With rev-vdW-DF2, we obtain for the band of the antisymmetric Al-O stretch of O bonded to two Al and Hf (mixed with the skeletal bend at Al bonded to six O; antisymmetric Al-O stretch of OH bonded to two Al; one mode per cell) at the reacting site after the step O-H* + Hf(OMe)4 → O-Hf(OMe)3* + MeOH on (0001)-oriented α-Al2O3 with a hydroxylated surface (15.3 bridging OH sites/nm²) (1.4 nm² supercell) (remark: such values missed their lab check in r2SCAN+rVV10; the product may have lower forms; less sure, as it couples to atoms that were held) a harmonic frequency of 619 1/cm.
With DFT (PBEsol), we obtain for the band of the Si-H stretch of SiH bonded to three Si (one mode per cell) at the reacting site after the step AsH3(g) → AsH2* + H* (at the two atoms of one dimer (bare Si and bare Si)) on Si0.75Ge0.25(001)-2×1 (clean) (2.4 nm² supercell) (remark: the product may have lower forms) a harmonic frequency of 2096 1/cm.
Calculations on the band of the symmetric C-H stretch of CH3 bonded to In (one mode per cell) at the reacting site after the step InMe3 → InMe2* + Me* on clean Mo(110) (1.1 nm² supercell) with rev-vdW-DF2 (remark: such values missed their lab check in r2SCAN+rVV10; the product may have lower forms) yield a harmonic frequency of 2951 1/cm.
Calculations on the band of the bend of OH bonded to Si (mixed with the Si-O stretch of OH bonded to Si; motion of the slab's own bonds; the lower in wavenumber of 2 such; one mode per cell) at the reacting site after the step O-HfBr3* + H2O → O-HfBr2(OH)* + HBr (earlier: HfBr4 binds at O-H and loses Br as HBr) on α-cristobalite SiO2(101) surface with 4.9 single silanol groups per nm² (1.6 nm² supercell) with rev-vdW-DF2 (remark: such values missed their lab check in r2SCAN+rVV10; the product may have lower forms) yield a harmonic frequency of 871 1/cm.
With DFT (PBEsol), we obtain for N on Ge's site next to interstitial O in diamond-cubic Ge [Fd-3m] (at the measured lattice, charge +1, Cs symmetry, local vibrational mode: the 3rd highest of 5, shared by the defect's O and N) a harmonic wavenumber for a supercell of 64 lattice sites with single-k-point sampling of 407 1/cm.
Calculations on the band of the rock of CH3 bonded to Si (mixed with the antisymmetric Si-C stretch of CH3 bonded to Si; the 3rd highest in wavenumber of 3 such; one mode per cell) at the reacting site after the step N-H* + SiMe3Cl → N-SiMe2Cl* + CH4 on β-Si3N4(0001) with 6.0 NH2 and 6.0 NH per nm² (1.5 nm² cell) with rev-vdW-DF2 (remark: such values missed their lab check in r2SCAN+rVV10; the product may have lower forms) yield a harmonic frequency of 679 1/cm.
With r2SCAN+rVV10, we obtain for the band of the antisymmetric Ge-Si stretch of SiH2 bonded to two Ge (one mode per cell) at the reacting site before the step SiH2* → Si* + H2(g) (bridging the two atoms of one dimer (Ge and Ge)) on otherwise H-covered Si(001)-2×1, with its top layer of Ge (2.4 nm² cell) (remark: less sure, as it couples to atoms that were held) a harmonic frequency of 329 1/cm and a harmonic wavenumber with deuterium substituted for hydrogen of 319 1/cm.
With rev-vdW-DF2, we obtain for the band of the rock of CH2 bonded to two C (mixed with the twist of CH2 bonded to C and Ir; bend of CH bonded to two C and Ru; the higher in wavenumber of 2 such; one mode per cell) at the reacting site after the step Ru(EtCp)2 → C14H17Ru* + H* (Ru(EtCp)2 dissociates at a C-H bond of an ethyl's CH3) on Ir(111) with a (2×2) O adlayer at quarter-monolayer coverage in fcc hollows (1.0 nm² supercell) (remark: such values missed their lab check in r2SCAN+rVV10; the product may have lower forms) a harmonic frequency of 834 1/cm.